Calculated properties

| Formula | Symmetry | Case | Method | Defect formation energy [eV] |
|---|---|---|---|---|
| Al4GaPt | Fddd, No. 70 | neutral Pt self-interstitial (Pt_i), relative to the pure elements, supercell of 24 atoms | r2SCAN+SOC | -0.48 |